compound & symmetry & system & theory & remark & surface energy per unit area [J/m²] \\
\hline
Zr$_2$BN(001) surface & Cmcm, No. 63 & 4.8-Å-thick slab & HSE06 & doubtful: it includes the strain energy of another functional's geometry & 2.7 \\
AgBi$_3$O$_4$Br$_2$(110) surface & Amm2, No. 38 & 7.8-Å-thick slab & vdW-DF3-opt1 & doubtful: it includes the strain energy of another functional's geometry & 0.7 \\
HfZrCoSi$_2$(010) surface & C2/m, No. 12 & 5.8-Å-thick slab & PET-OMat-S (machine-learned potential) & - & 2.3 \\
Rb2LiCrBr6 & P-3m1 & (10-10) surface, 18.9 Å film & MS1 & doubtful: it includes the strain energy of another functional's geometry & 0.1 \\
Sc$_2$TiZn$_6$(10$\bar{1}$0) surface & P6/mmm, No. 191 & 6.4-Å-thick slab & PET-OMat-S (machine-learned potential) & - & 1.3 \\
AgCuAl(010) surface & P2$_1$/m, No. 11 & 4.4-Å-thick slab & EAM (force field) & - & 1.1 \\
Mn$_2$Pd$_3$(101) surface & I4/mmm, No. 139 & 9.0-Å-thick slab & BLYP & not the ground state; doubtful: it includes the strain energy of another functional's geometry & 1.2 \\
Cd2OS & I-42d & (110) surface, 3.9 Å film & r²SCAN & - & 0.5 \\
CuPtSb & F-43m & (110) surface, 10.7 Å film & r2SCAN+SOC & doubtful: it includes the strain energy of another functional's geometry & 1.0 \\
La$_2$Rh$_2$Pd(100) surface & Immm, No. 71 & 4.6-Å-thick slab & vdW-DF2 & doubtful: it includes the strain energy of another functional's geometry & 0.8 \\
Mg$_2$La$_3$Ag(110) surface & P4/mmm, No. 123 & 11.0-Å-thick slab & SG4 & - & 0.9 \\
cubic Rb$_3$Bi(110) surface & - & 15.8-Å-thick slab & SevenNet-0 (machine-learned potential) & - & 0.1 \\
LiScF$_4$ (lithium scandium tetrafluoride) & I4$_1$/a, No. 88 & (001) facet, 7.5-Å-thick slab & PET-MAD-S 1.6+D3(BJ) (machine-learned potential) & - & 0.7 \\
RuCo$_5$Ni(11$\bar{2}$0) surface & R3m, No. 160 & 6.3-Å-thick slab & PET-OMat-S (machine-learned potential) & - & 2.4 \\
beta-lead dioxide(110) surface & - & 7.1-Å-thick slab & SevenNet-l3i5 (machine-learned potential) & - & 0.6 \\
YPd$_2$Sb(10$\bar{1}$0) surface & P6$_3$/mmc, No. 194 & 11.7-Å-thick slab & vdW-DF2 & doubtful: it includes the strain energy of another functional's geometry & 1.0 \\
KGaSe$_2$(001) surface & C2/c, No. 15 & 21.4-Å-thick slab & optB88-vdW & doubtful: it includes the strain energy of another functional's geometry & 0.4 \\
Mg$_4$SnSb(101) surface & P4/mmm, No. 123 & 7.8-Å-thick slab & LDA & doubtful: it includes the strain energy of another functional's geometry & 0.5 \\
LaSO(110) surface & Cmce, No. 64 & 10.7-Å-thick slab & r2SCAN+D4 & doubtful: it includes the strain energy of another functional's geometry & 1.1 \\
CsRbSb2S4 & C2 & (100) surface, 11.8 Å film & optPBE-vdW & doubtful: it includes the strain energy of another functional's geometry & 0.3 \\
TiVS$_3$(100) surface & P2$_1$/m, No. 11 & 11.4-Å-thick slab & PBEsol & - & 1.0 \\
CsKO(001) surface & C2/m, No. 12 & 13.5-Å-thick slab & GAM & doubtful: it includes the strain energy of another functional's geometry & 0.1 \\
BaSr$_2$Pd$_2$(100) surface & Cmc2$_1$, No. 36 & 6.7-Å-thick slab & PBEsol & - & 0.6 \\
FeB$_2$ (iron diboride) & P6$_3$/mmc, No. 194 & (10$\bar{1}$0) facet, 4.8-Å-thick slab & MACE-MPA-0 (machine-learned potential) & - & 2.3 \\
Pd2Ni & C2/m & (100) surface, 9.8 Å film & r²SCAN & doubtful: it includes the strain energy of another functional's geometry & 1.8 \\
Li$_2$Ba$_2$SbBi(11$\bar{2}$0) surface & P$\bar{6}$m2, No. 187 & 4.9-Å-thick slab & LDA & doubtful: it includes the strain energy of another functional's geometry & 0.6 \\
SrCaMgP$_2$(110) surface & Cmc2$_1$, No. 36 & 8.2-Å-thick slab & r²SCAN & - & 1.1 \\
La$_5$In$_3$(101) surface & I4/mcm, No. 140 & 13.8-Å-thick slab & SOGGA & doubtful: it includes the strain energy of another functional's geometry & 0.9 \\
Mo$_5$Ag(110) surface & C2/m, No. 12 & 7.7-Å-thick slab & r²SCAN & - & 2.7 \\
Zr$_2$Ni$_2$GeSb(110) surface & I$\bar{4}$2d, No. 122 & 6.3-Å-thick slab & HSE06 & doubtful: it includes the strain energy of another functional's geometry & 1.7 \\
InGa3N2As2 & Cm & (010) surface, 7.2 Å film & HSE06 & doubtful: it includes the strain energy of another functional's geometry & -0.2 \\
Mn$_2$Ga$_2$Si(10$\bar{1}$0) surface & P$\bar{3}$m1, No. 164 & 10.4-Å-thick slab & rMS-RPBEl & doubtful: it includes the strain energy of another functional's geometry & 1.5 \\